DFT results

Ru7Al (Fmm2) was studied in BLYP, where its DOS within ~0.2 eV of E_F equals 0.967 states/eV per atom.

Within vdW-DF2, Pd2PtSn (P4/mmm) (-3% biaxial strain in the (001) plane) (remark: doubtful: the average over energy may be far from the value at the Fermi level itself, and can even change the other way) is found to have a DOS within ~0.2 eV of E_F of 0.254 states/eV per atom.